third transition state in the aqueous cleavage of the Ti-O bond of Ti(OH)F2-OTi(OH)3 (a cluster model of TiO2) by HF with H3O⁺, 3 further explicit waters, etchant at 1 mol/L, its parts already together, a path on which the metal first binds the new group; at this point: Ti-O breaks by ωB97M-V/SMD//B3LYP-D4 → Ti(central)–O(leaving) Wiberg index 0.06, IAO atomic charge at the Ti centre 1.65 e, charge of the departing O atom in the intrinsic atomic orbital basis -0.74 e